Computed values

In3GaAsPSb2 (Cm) by HSE06 -> energy of mixing from In3GaAs2Sb2 and In3GaP2Sb2 in the Cm structure -0.596 meV/atom